## Ti6IrBi (Pm-3, No. 200), (001) plane strained biaxially by +1.5%, remaining dimensions unchanged
vdW-DF results
density of states within about 0.2 eV of the Fermi level: 1.171 states/eV per atom

## Ga3AsN2 (P3m1, No. 156)
GGA-PBEsol results
density of states within about 0.2 eV of the Fermi level: 0.138 states/eV per atom

## PbZn3S2Se2 (Pm, No. 6)
GGA-PBEsol results
energy of formation: -0.58 eV/atom

## KYSeTe (R3m, No. 160)
GGA-PBEsol results
remark: without LO-TO splitting
top optical phonon: 197 cm-1

## PtNi2Si4 (R-3m, No. 166)
HSE06 hybrid DFT results
density of states within about 0.2 eV of the Fermi level: 0.211 states/eV per atom
shear modulus (Hill average): 70.30 GPa
Young's modulus (Hill average): 187.0 GPa
elastic constant C11: 263.0 GPa
elastic constant C12: 183.2 GPa
elastic constant C13: 90.90 GPa

## Sc2NiAs (Amm2)
HSE06 hybrid DFT results
lowest optical phonon at the zone centre (negative if imaginary): 134.8 cm⁻¹

## B3AlP3As (Pmm2, No. 25)
PET-OMat-S (machine-learned potential) results
energy of formation: -0.21 eV/atom

## CuMgAs (P63mc, No. 186)
PET-MAD-S 1.6 (machine-learned potential) results
lowest optical phonon at the zone centre (negative if imaginary): 38.70 cm⁻¹